{"formula": "monoclinic HfO2", "sg": "P21/c", "case": "Sc on Hf's site next to W on Hf's site, in its lowest form at each charge", "xc": "DD-r2SCAN", "remark": "the supercell may bias an open shell's anisotropy; not checked against measurements", "slope of the formation energy with tensile biaxial strain in the (001) plane (charge -1, Fermi level at the valence band top) [meV/%]": 11, "slope of the formation energy with tensile strain under uniaxial stress along [100] (charge -1, Fermi level at the valence band top) [meV/%]": -40}
{"formula": "amorphous In-Ga-O with In:Ga = 1:1", "case": "Ga atom (bonded to 5 O; 3.24 Å from the defect) at an O vacancy holding one H (charge -1; as H on metal; the missing O was bonded to 1 In and 2 Ga; nearest metals Ga at 1.7 Å, In at 2.0 Å, Ga at 3.0 Å, Ga at 3.5 Å and Ga at 3.5 Å)", "xc": "HSE06 on r2SCAN geometries", "remark": "such values missed their lab check; a learned potential made the glass; it may ionize in a larger cell; metals trap two of the electrons, and in HSE06 such forms are almost never as stable as charge +1; includes a lasting rearrangement of the glass", "quadrupole coupling C_Q of ⁷¹Ga [MHz]": 17.1}
{"formula": "aqueous cleavage of the Si-Si bond of SiF2-Si on an edge of a ten-atom silicon cage capped with H, as on a (100) face (a cluster model of silicon), by HF2⁻ with NH4⁺", "case": "associative mechanism, 3 additional explicit waters, preformed etchant complex at 1 mol/L", "xc": "ωB97M-V/C-PCM//B3LYP-D4", "remark": "this method missed its lab check; the change with temperature is unreliable", "log10 of the Eyring rate per bond in s⁻¹ (80 °C, 1 mol/L of preassociated etchant)": 3.2}
{"formula": "a-In–Ga–Zn–O with cation ratio In:Ga:Zn = 4:1:1", "case": "O atom (bonded to 2 In and 1 Ga; 2.63 Å from the defect) at an O vacancy holding two H (charge +2; as one H on metal and a hydroxyl; the missing O was bonded to 3 In; nearest metals In at 2.1 Å, In at 2.1 Å, In at 2.2 Å, In at 3.0 Å and In at 3.5 Å)", "xc": "DFT (r2SCAN)", "remark": "not checked against measurements; a learned potential made the glass; the structure isn't a minimum in HSE06; without the cell's charged background, about 0.2 eV higher per unit of positive charge; with the core hole its sign may differ", "initial-state O 1s binding-energy shift (relative to its element's mean in the defect-free film) [eV]": 0.41, "initial-state O 1s binding-energy shift (relative to the same atom without the defect) [eV]": 0.09}